DFT results

[r²SCAN+rVV10] MgCo5Ga4 [P4/mmm], (101) surface, 11.2 Å film (remark: doubtful: it includes the strain energy of another functional's geometry): surface energy σ = 2.17 J m-2